Computed values

aqueous [SrF(OH)(H2O)6], distorted dodecahedral, singlet by B3LYP-D4/C-PCM with no outer waters -> internuclear distance of the Sr–F bond 2.510 Å, r(Sr-OH) 2.471 Å, min. Sr–water bond length 2.610 Å, greatest strontium–oxygen bond length to an aqua ligand 2.771 Å